With HSE03, we obtain for Mg2CdZnTeSO2 in Pm, no. 6 (remark: doubtful: it includes the strain energy of another functional's geometry) an alloy formation enthalpy from the Pm parent compounds Mg2CdZnS2O2 and Mg2CdZnTe2O2 of 53.94 meV per atom. With optB88-vdW, we obtain for HfTi3AuZn in Cm, no. 8 (remark: doubtful: it includes the strain energy of another functional's geometry) an E_form of -0.27 eV atom⁻¹. Calculations on HfNi2Si2(100) in I4/mmm, no. 139 (7.5 Å thick) with DFT (PBE) yield a near-Fermi-level density of states (DOS, window half-width ≈ 0.2 eV) of 0.846 states/eV per atom. With PET-OMAD-S (machine-learned potential), we obtain for epsilon-tantalum(III) nitride(10-10) in P-62m, no. 189 (12.1 Å thick) a γ_surf of 2.49 J m-2. Calculations on BaSrO2 in P4/mmm with PBE+D4 yield a calculated E_g of 2.26 eV. Calculations on ordered CdS0.8Se0.2(11-20) in R3m, no. 160 (4.2 Å thick) with DFT (PBE) yield a γ_surf of 0.26 J m-2. With DFT (PBE), we obtain for RuIr2NiSi8 in Pmmm, no. 47 (remark: doubtful: it includes the strain energy of another functional's geometry) an E_form of -0.39 eV atom⁻¹. With DFT (r2SCAN), we obtain for ThCoGa4(110) in Cmcm, no. 63 (4.0 Å thick) a vacuum work function of 3.87 eV. Calculations on La4CuPtO8 in Cmmm, no. 65 with HSE03 (remark: doubtful) yield a maximum spin magnetic moment on a single atom of 0.715 Bohr magnetons. Calculations on a two-dimensional crystal of 2H-WSSe (N = 3 layers) with r²SCAN+D3(BJ) (remark: doubtful) yield an ionisation energy of 3.82 eV. Calculations on a two-dimensional crystal of SnPtS4 in C2/m, no. 12 (N = 4 layers) with DFT (LDA) yield an electron affinity of 5.44 eV. In the lab, CdSe (P63mc) shows an ionisation energy of 6.65 eV. With r²SCAN+D3(BJ), we obtain for the (11-20) surface of wurtzite CdSe in P63mc (10.8 Å film) an ionisation energy of 6.05 eV.